Simulation summary

Within r2SCAN+rVV10, Pt_5 cluster on graphene (lowest form found, unreacted with the surface) (remark: this method missed its lab check) is found to have an average adatom–adatom binding energy per atom of the cluster, isolated-adatom reference (positive = attractive) of 1.78 eV, an energy required to detach a single atom from the cluster onto the bare surface as an isolated adatom of 2.54 eV, an E/atom above the bulk metal of 2.59 eV, a cohesive energy per atom of the adsorbed cluster, including its bonding to the surface, vs. free atoms (positive = bound) of 3.52 eV and a fragmentation energy, N → 3 + 2 atoms, both fragments adsorbed of 3.28 eV.